DFT results

Formula	Symmetry	System	Method	Remark	Result	experiment
hexagonal MgTi<sub>2</sub>B<sub>6</sub>	P6/mmm	-	SCAN	-	density of electronic states g(E) within roughly 0.2 eV on either side of the Fermi level 0.193 states/eV per atom	-
orthorhombic strontium peroxide	Pnma	-0.8% biaxial strain in the (001) plane	TPSSh	-	calculated min. direct gap 4.417 eV; median ħω of optical transitions 11.26 eV	-
tetragonal Sr<sub>2</sub>TiRuO<sub>6</sub>	P4/mmm	P4/mmm order with 67% unlike pairs	r2SCAN+D3(BJ)	doubtful: it includes the strain energy of another functional's geometry	total energy with respect to the Fm-3m-ordered phase 24.93 meV atom⁻¹	-
orthorhombic hafnium digermanide	Cmcm	-3% uniaxial strain along [100]	DFT (r2SCAN)	-	calculated E<sub>gap</sub> 0.00 eV	unstrained HfGe2 (Cmcm): band gap 0 eV (a metal, no gap)
tetragonal NiMn	P4/mmm	-	MVS	-	total magnetic moment per atom 0.00 μB/atom	-
Pd3Te8	R-3	+2.4% uniaxial strain along [0001], other dimensions held	rSCAN	-	density of electronic states g(E) within roughly 0.4 eV on either side of the Fermi level 0.525 states/eV per atom	-
MnNiF6	R-3	-	DFT (PBEsol)	-	incompressibility 37 GPa	-
tetragonal Y<sub>4</sub>IrNi<sub>3</sub>	I4/mmm	-	SevenNet-l3i5 (machine-learned potential)	-	frequency of the lowest Γ-point optical mode (negative values denote imaginary frequencies) 37.30 cm^-1	-
monoclinic Pd<sub>3</sub>PtNi<sub>6</sub>	Pm	Pm order with 54% unlike pairs	DFT (PBEsol)	-	atomic volume 12.3 Å³ per atom	-
tetragonal Ru<sub>7</sub>Ir	P4/mmm	-	DFT (PBEsol)	-	atomic volume 13.9 Å³ per atom	-
cubic Mn<sub>4</sub>Ru<sub>8</sub>SbAs<sub>3</sub>	Pm-3m	-2.25% uniaxial strain along [001]	AM05	-	density of electronic states g(E) within roughly 0.4 eV on either side of the Fermi level 0.621 states/eV per atom; spin polarization ratio near the Fermi energy 70.47 %; maximum local spin moment 3.344 μ_B	-
monoclinic SrCaIr<sub>2</sub>O<sub>6</sub>	C2/m	-	optB88-vdW	-	total magnetic moment per atom 0.02 μB/atom	-
Pb2Cd2SSe3	R3m	-	hybrid DFT (HSE06)	-	E<sub>f</sub> -0.56 eV per atom	-
orthorhombic GaAlPAs	Pmm2	-3% biaxial strain in the (001) plane, other dimensions held	DFT (PBEsol)	-	frequency of the lowest Γ-point optical mode (negative values denote imaginary frequencies) 80.73 cm^-1; mean electronic dielectric constant ε<sub>∞</sub> 10.03; n<sub>avg</sub> (long-wavelength limit, mean over directions) 3.168	-
tetragonal Rb<sub>5</sub>CuO<sub>2</sub>Te	P4/mmm	-	hybrid DFT (HSE06)	-	calculated min. direct gap 2.192 eV	-
orthorhombic W<sub>3</sub>MoO<sub>12</sub>	Pmm2	+1% biaxial strain in the (010) plane	DFT (PBEsol)	-	strain-induced change in total energy 1.797 meV atom⁻¹; mean in-plane stress σ<sub>∥</sub> (positive = tensile) 2.285 GPa	-